Within r²SCAN, W in an interstitial position (W_i) in B-niobium(V) oxide [C2/c, no. 15] is found to have a r_min(W–O), charge state q = +2 of 1.94 angstrom and a r_min(W–O), charge state q = 0 of 2.02 angstrom.

A W-for-Si substitution (WSi) in zircon-type ZrSiO4 was studied in r²SCAN, where its r_min(W–O), charge state q = -1 equals 1.91 angstrom, its off-center displacement of W (charge state -1) equals 0.00 angstrom, its r_min(W–O), charge state q = -3 equals 1.91 angstrom, its off-center displacement of W (charge state -3) equals 0.31 angstrom, its r_min(W–O), charge state q = -4 equals 1.88 angstrom and its off-center displacement of W (charge state -4) equals 0.46 angstrom.

W on Hf's site in HfSiO4 [I41/amd] was studied in HSE06, where its r_min(W–O), charge state q = -1 equals 2.10 angstrom, its off-center displacement of W (charge state -1) equals 0.34 angstrom, its r_min(W–O), charge state q = -4 equals 2.09 angstrom and its off-center displacement of W (charge state -4) equals 0.71 angstrom.